Simulation summary

According to r2SCAN, TaVCrRu (P4mm, no. 99) has a density of states within about 0.2 eV of the Fermi level of 0.354 states/eV per atom and a mean Fermi velocity of 3.784 10⁵ m/s.
According to PBEsol, YAlWSe6 (P312, no. 149) has a density of states within about 0.2 eV of the Fermi level of 0.237 states/eV per atom.